Relaxed structures from a DFT study of these cases:
- a Si dangling bond (backed by two Si and one O) with added NH2 near the interface of La-doped HfO2/SiO2 on Si(001)
- a Si dangling bond (backed by two Si and one O) near the interface of La-doped HfO2/SiO2 on Si(001)

They can include metastable forms and reference structures, such as a clean host or a free molecule. Learned potentials proposed many of the starting structures, and made any amorphous part.

A periodic cell (H5Hf29La4NO128Si122), relaxed in HSE06:
289
Lattice="10.8885 0 0 0 10.8885 0 -0.2157 0.2866 38.3443" pbc="T T T"
Si 7.346 1.498 0.162
Si 6.442 6.587 0.327
Si 3.546 9.465 0.308
Si 9.246 3.962 0.48
Si 4.285 4.339 0.547
Si 1.629 7.01 0.477
Si 9.949 10.041 0.523
Si 0.689 0.948 0.647
Si 5.526 2.613 1.511
Si 5.314 8.305 1.51
Si 8.004 5.493 1.721
Si 10.868 8.206 1.67
Si 2.502 0.023 1.8
Si 8.24 0.083 1.806
Si 10.75 2.775 1.835
Si 2.758 5.517 1.873
Si 4.036 1.405 2.951
Si 6.721 4.041 3.049
Si 9.434 6.867 2.997
Si 6.716 9.583 2.954
Si 1.304 4.138 3.096
Si 4.077 6.977 3.106
Si 1.249 9.522 3.182
Si 9.431 1.477 3.254
Si 5.362 0.045 4.352
Si 2.693 2.758 4.387
Si 5.393 5.494 4.385
Si 10.795 5.517 4.396
Si 8.075 8.228 4.356
Si 10.808 0.05 4.501
Si 8.041 2.807 4.535
Si 2.663 8.22 4.5
Si 1.33 1.412 5.794
Si 6.676 1.394 5.797
Si 4.008 4.154 5.75
Si 9.457 4.176 5.803
Si 1.272 6.845 5.794
Si 6.762 6.845 5.754
Si 4.031 9.607 5.789
Si 9.414 9.568 5.777
Si 5.339 2.79 7.135
Si 10.823 2.788 7.122
Si 2.64 5.481 7.128
Si 5.386 8.212 7.111
Si 10.801 8.229 7.13
Si 8.069 10.928 7.129
Si 2.676 0.058 7.163
Si 8.109 5.523 7.162
Si 4 1.439 8.519
Si 9.441 1.413 8.466
Si 1.286 4.136 8.493
Si 6.727 4.139 8.488
Si 4.012 6.854 8.47
Si 9.464 6.887 8.512
Si 1.29 9.578 8.498
Si 6.727 9.576 8.491
Si 5.392 0.079 9.837
Si 10.829 0.09 9.833
Si 8.061 2.745 9.841
Si -0.055 5.517 9.838
Si 5.367 5.503 9.844
Si 2.653 8.196 9.849
Si 2.615 2.776 9.864
Si 8.089 8.236 9.853
Si 9.46 4.119 11.123
Si 3.995 4.126 11.186
Si 1.311 6.829 11.243
Si 6.737 6.864 11.204
Si 4.031 9.601 11.152
Si 9.449 9.636 11.164
Si 1.269 1.437 11.257
Si 6.696 1.421 11.276
Si 8.098 5.421 12.478
Si 5.387 8.276 12.527
Si 10.81 8.274 12.483
Si 2.703 10.946 12.534
Si 5.255 2.773 12.624
Si 10.764 2.838 12.582
Si 2.668 5.413 12.61
Si 8.13 10.97 12.591
Si 9.481 6.817 13.742
Si 4.045 6.875 13.842
Si 1.294 9.632 13.837
Si 6.69 4.142 13.885
Si 6.765 9.607 13.933
Si 9.42 1.505 13.984
Si 1.293 4.05 14.046
Si 3.899 1.407 14.081
Si 0.311 0.464 15.072
Si 0.23 5.84 15.116
Si 7.928 7.905 15.077
Si 2.476 8.05 15.098
Si 5.624 5.781 15.176
Si 5.616 0.291 15.269
Si 7.761 2.615 15.307
Si 1.981 2.165 15.403
O 1.35 6.954 15.541
O 6.784 6.869 15.629
O 6.692 1.44 15.74
O 8.858 8.36 16.346
H 5.021 5.215 16.409
H -0.091 10.855 16.403
O 3.167 8.589 16.475
O 10.485 5.424 16.553
O 5.049 10.461 16.623
O 8.203 3.421 16.661
O 2.023 2.347 17.071
Si 3.794 9.775 17.359
O 2.656 10.842 17.681
Si 8.91 8.304 17.942
Si 10.517 5.624 18.134
Si 8.128 3.969 18.178
Si 1.912 1.251 18.298
O 7.237 5.314 18.351
O 9.449 9.728 18.422
O 9.883 7.098 18.54
O 7.439 7.976 18.509
O 0.369 0.806 18.598
O 9.61 4.406 18.689
O 1.105 5.593 18.783
O 4.312 9.16 18.766
O 7.489 2.806 19.073
O 5.197 6.707 19.082
Si 6.815 6.632 19.193
Si 10.307 10.673 19.421
O 2.563 1.689 19.707
Si 4.276 7.855 19.745
O 5.693 1.009 19.889
O 2.806 7.219 20.008
O 3.203 4.66 20.135
Si 2.047 5.781 20.082
Si 6.548 2.302 20.276
O 0.318 9.573 20.251
O 9.352 0.571 20.418
O 5.594 3.595 20.675
O 7.282 6.668 20.738
O 2.869 9.887 20.867
O 5.104 8.476 21.015
Hf 4.744 10.605 21.058
O 0.585 3.114 21.267
Si 4.263 4.304 21.308
O 1.057 5.681 21.389
La 9.937 7.425 21.498
Si 1.407 9.788 21.478
O 7.45 2.119 21.613
O 9.497 5.022 21.598
Hf 2.122 1.96 21.657
O 8.473 9.183 21.659
Si 0.054 4.433 21.981
Hf 8.353 0.295 22.099
O 4.895 5.58 22.066
O 1.069 0.312 22.222
O 3.915 0.922 22.345
Hf 6.78 8.313 22.329
O 6.326 10.413 22.325
O 3.468 3.405 22.377
La 7.319 4.636 22.444
O 1.08 8.56 22.427
O 7.811 6.812 23.157
O 9.607 0.583 23.539
O 0.042 4.183 23.564
O 2.638 6.827 23.707
O 10.209 7.457 23.763
O 5.284 8.137 23.827
O 1.957 1.981 23.92
Hf 4.478 6.374 23.92
O 5.797 2.484 24.107
Hf 3.991 1.741 24.225
O 7.549 9.117 24.344
O 6.157 5.104 24.422
Hf 1.148 7.892 24.446
Hf 0.449 0.815 24.508
Hf 8.638 7.487 24.979
O 1.334 9.946 24.961
O 4.162 10.798 25.04
Hf 5.867 9.72 25.294
Hf 10.724 4.317 25.526
O 0.783 6.074 25.461
O 8.997 5.492 25.578
O 10.397 2.167 25.73
Hf 6.013 3.639 25.765
O 4.176 5.906 25.865
O 4.217 2.683 26.187
O 2.23 7.966 26.3
O 9.826 8.485 26.255
O 7.728 2.982 26.418
O 4.812 8.665 26.593
Hf 2.775 9.896 26.583
O 6.67 10.889 26.67
O 1.916 0.877 26.78
O 1.524 4.043 26.803
Hf 2.315 5.974 26.787
O 7.422 7.39 26.818
O 6.316 5.035 27.325
Hf 9.186 1.991 27.445
Hf 5.398 6.854 27.361
O 9.889 4.105 27.538
Hf 8.298 5.45 27.539
O 9.698 10.922 27.755
Hf 3.23 1.974 27.854
Hf 9.023 8.794 28.021
O 4.09 10.882 27.977
O 3.792 5.978 28.302
O 1.093 6.157 28.419
O 1.754 9.563 28.453
Hf 6.171 0.338 28.556
O 9.228 6.811 28.695
O -0.12 2.153 28.801
Hf 0.696 4.071 28.799
O 7.625 1.787 28.952
O 7.427 9.599 29.048
O 5.056 2.115 29.079
O 2.529 3.386 29.152
Hf 0.376 11.072 29.155
O 5.787 7.219 29.312
O 8.024 4.655 29.431
O 10.377 9.168 29.495
O 2.295 0.929 29.606
Hf 1.172 7.745 29.728
O 3.229 8.02 29.873
Hf 3.269 10.043 29.998
Hf 6.709 3.293 30.146
O 5.277 10.206 30.172
Hf 4.142 6.171 30.251
O 5.108 4.425 30.529
O -0.04 4.644 30.657
Hf 6.477 8.615 30.651
Hf 9.098 5.898 30.808
O 2.19 5.775 30.854
O 8.126 7.626 30.915
O -0.162 7.149 31.026
O -0.08 0.543 31.158
La 3.589 2.363 31.166
O 1.504 9.254 31.225
O 6.103 2.018 31.668
O 1.191 2.91 31.755
O 7.874 4.267 31.839
Si 1.344 4.682 31.81
O 5.136 7.419 31.773
O 3.362 10.9 31.883
La 9.793 8.965 31.991
Si 0.062 1.792 32.179
O 9.455 2.343 32.306
O 7.276 9.59 32.481
O 2.951 4.302 32.569
O 9.274 6.552 32.939
Si 8.492 3.392 33.061
Hf 2.305 9.707 33.084
O 0.666 5.237 33.16
Si 6.036 1.972 33.29
Si 4.653 7.434 33.337
O 3.133 7.951 33.38
O 4.827 3.036 33.639
O 0.539 1.32 33.677
O 5.796 0.461 33.817
Si 3.98 4.449 33.806
O 4.797 5.863 33.777
O 7.389 2.569 33.907
Si 10.151 5.611 33.878
O 0.306 9.725 33.879
Si 6.504 9.865 33.884
O 9.327 4.234 34.132
O 5.539 8.557 34.12
O 3.064 10.671 34.648
Si 0.049 11.086 34.77
O 9.423 0.54 35.234
O 3.26 4.44 35.221
O 7.406 9.889 35.247
O 10.499 6.181 35.345
Si 2.611 0.407 36.036
O 2.747 2.021 36.058
O 0.989 11.015 36.082
Si 8.268 10.839 36.246
Si 2.502 3.581 36.343
O 0.956 4.07 36.351
H 6.654 8.098 36.649
Si 0.091 5.408 36.678
H 7.847 6.975 36.941
O 7.264 0.984 37.036
N 7.059 7.471 37.326
O 3.452 10.631 37.265
O 9.102 10.011 37.363
O 9.682 4.988 37.529
O 0.942 6.485 37.502
H 0.829 1.779 37.673
O 3.154 3.933 37.754
O 8.022 3.115 38.222
O 5.085 5.744 38.262
O 2.405 8.464 38.253
